Computed values

| Crystal | System | Functional | Remark | Barrier to hop into a neighbouring Zr vacancy [eV] |
|---|---|---|---|---|
| iridium in place of an zirconium atom in amorphous Ni50Zr50 | mean value over the sites sampled | r2SCAN meta-GGA | not checked against measurements; a learned potential made the glass; only 1 site gave a value; sites were chosen for an easy hop of the host's atom | 0.79 |
| iridium in place of an zirconium atom in amorphous Zr41Si11N48 | mean value over the sites sampled | PBEsol on r2SCAN geometries | not checked against measurements; a learned potential made the glass; some hops don't start from their lowest state; other atoms move most in some hops; sites were chosen for an easy hop of the host's atom | 1.66 |